Calculated properties

Crystal & System & Method & Remark & Result \\
\hline
an interstitial N2 molecule in amorphous In-Ga-Zn oxide (In:Ga:Zn = 4:2:3) & Fermi level at the conduction band minimum, against N2 gas & DFT-r2SCAN & a learned potential made the glass; not checked against measurements; without dispersion & standard deviation of the energy of formation at charge 0 across sites neighbouring voids 0.38 eV \\
O$_2$ interstitial in amorphous In-Zn oxide with a cation ratio of In:Zn = 1:1 & E$_F$ = E$_{CBM}$, with respect to O$_2$(g) & HISS & a learned potential made the glass; not checked against measurements, and a related check on crystals missed; without dispersion & standard deviation of the energy of formation at charge 0 across sites neighbouring voids 0.73 eV; standard deviation of the energy of formation at charge -1 across sites neighbouring voids 0.29 eV; standard deviation of the energy of formation at charge -2 across sites neighbouring voids 0.20 eV \\
an interstitial N2 molecule in amorphous InGaZnO4 (cooled at 270 K/ps) & Fermi level at the conduction band minimum, against N2 gas & HISS & a learned potential made the glass; not checked against measurements; without dispersion & standard deviation of the energy of formation at charge 0 across sites neighbouring voids 0.34 eV \\
an interstitial H2 molecule in amorphous In-Zn oxide (In:Zn = 2:1) & Fermi level at the conduction band minimum, against H2 gas & DFT-HSE06 & a learned potential made the glass; not checked against measurements & standard deviation over sites beside voids of the formation energy (charge 0, where H2 splits as it settles) 0.24 eV; SD of ΔE$_f$ over void-adjacent sites (q = 0, no H$_2$ dissociation) 0.06 eV \\
interstitial N$_2$ in an amorphous In–Ga–Zn oxide with atomic ratio In:Ga:Zn = 1:4:1 & E$_F$ = E$_{CBM}$, with respect to N$_2$(g) & DFT-HSE06 & a learned potential made the glass; not checked against measurements; without dispersion & standard deviation of the energy of formation at charge 0 across sites neighbouring voids 0.48 eV \\
an interstitial H2 molecule in amorphous In-Ga-Zn oxide (In:Ga:Zn = 2:1:1) & Fermi level at the conduction band minimum, against H2 gas & DFT-HSE06 & a learned potential made the glass; not checked against measurements & SD of ΔE$_f$ over void-adjacent sites (q = 0, no H$_2$ dissociation) 0.18 eV \\
interstitial O$_2$ in an amorphous In–Ga–Zn oxide with atomic ratio In:Ga:Zn = 2:1:3 & E$_F$ = E$_{CBM}$, with respect to O$_2$(g) & DFT-HSE06 & a learned potential made the glass; not checked against measurements, and a related check on crystals missed; without dispersion & standard deviation of the energy of formation at charge 0 across sites neighbouring voids 0.58 eV; standard deviation of the energy of formation at charge -1 across sites neighbouring voids 0.40 eV; standard deviation of the energy of formation at charge -2 across sites neighbouring voids 0.31 eV \\
interstitial N$_2$ in an amorphous In–Ga–Zn oxide with atomic ratio In:Ga:Zn = 1:3:2 & E$_F$ = E$_{CBM}$, with respect to N$_2$(g) & HSE06 (relaxed in HSE06) & a learned potential made the glass; not checked against measurements; without dispersion & standard deviation of the energy of formation at charge 0 across sites neighbouring voids 0.33 eV \\
H$_2$ interstitial in amorphous In-Zn oxide with a cation ratio of In:Zn = 1:2 & E$_F$ = E$_{CBM}$, with respect to H$_2$(g) & DFT-HSE06 & a learned potential made the glass; not checked against measurements & SD of ΔE$_f$ over void-adjacent sites (q = 0, no H$_2$ dissociation) 0.15 eV \\
interstitial N$_2$ in an amorphous In–Ga–Zn oxide with atomic ratio In:Ga:Zn = 1:2:1 & E$_F$ = E$_{CBM}$, with respect to N$_2$(g) & HSE06 (relaxed in HSE06) & a learned potential made the glass; not checked against measurements; without dispersion & standard deviation of the energy of formation at charge 0 across sites neighbouring voids 0.26 eV \\
interstitial N$_2$ in an amorphous In–Ga–Zn oxide with atomic ratio In:Ga:Zn = 4:1:1 & E$_F$ = E$_{CBM}$, with respect to N$_2$(g) & HSE06 (relaxed in HSE06) & a learned potential made the glass; not checked against measurements; without dispersion & standard deviation of the energy of formation at charge 0 across sites neighbouring voids 0.33 eV \\
interstitial N$_2$ in a-In$_2$O$_3$ & E$_F$ = E$_{CBM}$, with respect to N$_2$(g) & DFT-HSE06 & a learned potential made the glass; not checked against measurements; without dispersion & standard deviation of the energy of formation at charge 0 across sites neighbouring voids 0.26 eV \\